Calculated properties

Within PBEsol, Au4Ag (C2/m) is found to have an average volume per atom of 17 A^3/atom.

Within rSCAN, trigonal TiGeSi2O8 (P3m1) is found to have an average volume per atom of 19 A^3/atom.

Within r2SCAN, TaNbSi4 (P2) is found to have an average volume per atom of 14 A^3/atom.

Within r2SCAN, orthorhombic SiGe (Imm2) is found to have an average volume per atom of 21 A^3/atom.